compound	method	remark	minimum energy thermochemically required for the reaction at 0 K [eV]
dissociative electron ionisation of an isolated MoO2Cl molecule into MoO2⁺, atomic chlorine and 2 outgoing electrons	B2GP-PLYP-D3(BJ)//ωB97X-D3(BJ)	not checked against measurements; spin-contaminated	13.23